Simulation summary

- KAsBr3 in #12: r2SCAN+rVV10 E_above_hull 83 meV atom⁻¹, atomization energy per atom 2.67 eV atom⁻¹, density ρ 3.11 g/cm3